Calculated properties

Task: estimate the r2SCAN on HSE06 geometries result for a nearest-neighbor Ti(Ga)–O(i) pair in beta-Ga2O3 (C2/m, monoclinic) (charge 0, spin 1/2, on the Ga site with 6 O at a mean 2.00 Å, about C1 symmetry, nucleus: Ga with 5 O at 1.85 to 2.01 Å, 2.01 Å from the atom with the most spin) (remark: this charge is never the stable one; the isotropic part lacks core polarization; in a test radical the isotropic part was over 25% off the all-electron value).
Answer: isotropic hf interaction constant a of ⁶⁹Ga -88.6 MHz and ⁶⁹Ga anisotropic hyperfine parameter b (A∥ = a + 2b) -2.38 MHz

Q: What does DD-PBE0 on HSE06 geometries give for a nearest-neighbor Si(Ga)–V(As) pair in cubic GaAs (charge +1, spin 1/2, about Cs symmetry, nucleus: Ga with 3 As at 2.49 to 2.59 Å, 3.73 Å from the atom with the most spin, mean of 2 alike) (remark: this charge is never the stable one; the isotropic part lacks core polarization)?
A: The isotropic hf interaction constant a of ⁶⁹Ga is 254 MHz and the ⁶⁹Ga anisotropic hyperfine parameter b (A∥ = a + 2b) is 8.29 MHz.

Task: estimate the HSE06 hybrid DFT result for a nearest-neighbor Cd(Ga)–Mg(Ga) pair in wurtzite GaN (P63mc, hexagonal) (charge 0, spin 1, about Cs symmetry, nucleus: Ga with 4 N at 1.93 to 1.96 Å, 5.2 Å from the atom with the most spin) (remark: the isotropic part lacks core polarization).
Answer: isotropic hf interaction constant a of ⁶⁹Ga -42.4 MHz and ⁶⁹Ga anisotropic hyperfine parameter b (A∥ = a + 2b) 0.93 MHz

Task: estimate the DD-PBE0 on HSE06 geometries result for a nearest-neighbor Ga(Mg)–Li(Mg) pair in rock salt MgO (charge -1, spin 1/2, about C2v symmetry, nucleus: Ga with 4 O at 2.03 to 2.19 Å, part of the defect and with the most spin) (remark: this charge is never the stable one; the isotropic part lacks core polarization).
Answer: isotropic hf interaction constant a of ⁶⁹Ga 8155 MHz and ⁶⁹Ga anisotropic hyperfine parameter b (A∥ = a + 2b) 15.2 MHz

Task: estimate the HSE06 hybrid DFT result for a Ga(P) center in 3C-GaP (charge -1, spin 1/2, about Cs symmetry, nucleus: Ga with 4 Ga at 2.35 to 2.52 Å, part of the defect and with the most spin) (remark: the isotropic part lacks core polarization).
Answer: isotropic hf interaction constant a of ⁶⁹Ga -65.9 MHz and ⁶⁹Ga anisotropic hyperfine parameter b (A∥ = a + 2b) 86.0 MHz